First-principles data

We ran r2SCAN+rVV10 on a surface O atom (bonded to 3 Al, and to B of the adsorbate; 0.1 Å above the adsorbate-free surface's top heavy atom) beside intact adsorbed BMe3 on bare α-Al2O3(0001) (coverage 0.73 per nm²) and found that its shortest bond length O-Al is 1.77 Å, its longest bond length O-Al is 2.08 Å and its bond length O-B (to the adsorbate) is 1.67 Å.